First-principles data

| formula | space group | theory | remark | formation energy [eV/atom] | experiment |
|---|---|---|---|---|---|
| tetragonal Cu2InGaS4 | I-4 | rVV10 | doubtful: it includes the strain energy of another functional's geometry | -0.62 | - |
| triclinic barium bismuthate | P-1 | SevenNet-l3i5 (machine-learned potential) | - | -1.82 | - |
| NaBeP | P-6m2 | RPA@r2SCAN | - | -0.60 | - |
| Cs2MgI3Br | Immm | vdW-DF-C09 | - | -1.91 | - |
| tetragonal AlNb2GaSb2 | P-4m2 | MS2 | doubtful: it includes the strain energy of another functional's geometry | -0.33 | - |
| tetragonal Hf2VAu | P4/mmm | RPA@r2SCAN | - | -0.21 | - |
| tetragonal Au2InGaSe4 | I-4 | HSE | - | -0.40 | - |
| cubic La3CoSn | Pm-3m | GGA-PBEsol | - | -0.45 | - |
| orthorhombic MgZn3SSe3 | Pmm2 | PET-OMAD-S (machine-learned potential) | - | -0.83 | - |
| hexagonal TiIrP | P-62m | GGA-PBEsol | - | -1.07 | - |
| tetragonal Li4CuSi | P4/mmm | r2SCAN+SOC | - | 0.19 | - |
| trigonal PdAu2Cu9 | P-3m1 | GGA-PBEsol | - | -0.07 | - |
| SrCaBiBr | R3m | SCAN | doubtful: it includes the strain energy of another functional's geometry | -1.52 | - |
| monoclinic TeOBr2I2 | C2/m | rMS-RPBEl | doubtful: it includes the strain energy of another functional's geometry | -0.08 | - |
| orthorhombic ZnPSe | Pmn21 | revTPSS | doubtful: it includes the strain energy of another functional's geometry | -0.08 | - |
| orthorhombic HfSn2GeO8 | Cmm2 | revTPSS | doubtful: it includes the strain energy of another functional's geometry | -2.16 | - |
| trigonal CaLaAg2As2 | P-3m1 | WC | doubtful: it includes the strain energy of another functional's geometry | -0.79 | - |
| orthorhombic Pd4Cu2InSn | Cmmm | RPA@r2SCAN | - | -0.49 | - |
| orthorhombic Hf3TiIn | Imm2 | GGA-PBEsol | - | -0.08 | - |
| cubic PtPdAl2 | Fm-3m | GGA-PBEsol | - | -0.95 | - |
| BAl4As4Sb | Imm2 | r²SCAN | - | -0.28 | - |
| cubic Cd2Ge | Fm-3m | r²SCAN | - | 0.09 | - |
| tetragonal Cd5OTe4 | I-4m2 | r²SCAN | - | -0.60 | - |
| orthorhombic ordered FrBr0.75I0.25 | Cmmm | r²SCAN | - | -1.98 | - |
| cubic TiPdNiGa | F-43m | r2SCAN+rVV10 | - | -0.58 | - |
| Na2MgHfTe4 | P2/m | DFT-LDA | - | -0.87 | - |
| Ga4Al2P3As3 | P-4m2 | PET-OMat-S (machine-learned potential) | - | -0.43 | - |
| beta-lithium aluminate | - | MACE-MPA-0 (machine-learned potential) | - | -2.87 | LiAlO2 (phase not stated): formation enthalpy -1188.7 kJ/mol (298 K) |
| cubic Zr3P4 | I-43d | r²SCAN | - | -1.24 | - |
| hexagonal HfAg2 | P6/mmm | r2SCAN+SOC | - | 0.03 | - |
| KCaI3 | Cmcm | PET-OMat-S+D3(BJ) (machine-learned potential) | - | -1.88 | - |
| tetragonal silica | I-42d | DFT-LDA | - | -3.14 | SiO2 (alpha quartz, P3121): formation enthalpy -910.94 kJ/mol, or -3.1471 eV/atom |